Simulation summary

With HSE06 hybrid DFT, we obtain for nitrogen replacing oxygen in hafnon (hafnium(IV) silicate) (charge state +3, total spin 1, approximate point group C1) (remark: this charge is never the stable one; a lower, rearranged state exists) a total hafnium spin population of 0.02 electrons, a total nitrogen spin population of 1.50 electrons, a total oxygen spin population of 0.46 electrons and a total silicon spin population of 0.02 electrons.